Compound	Symmetry	Theory	Weak magnetic polarization (μ0M) [mT]
MnO3Po	Pnma, No. 62	r²SCAN+U	25.0
SrLaCrTcO6	P21	r²SCAN+U	7.9
CrO6OsSr2	P4/nnc, No. 126	r²SCAN+U	16.4